Calculated properties

Formula, Space group, System, Theory, Maximum site-projected spin moment [μ_B]
SrMn2Bi2, I4/mmm, at 0.5 GPa, DFT (LDA), 3.611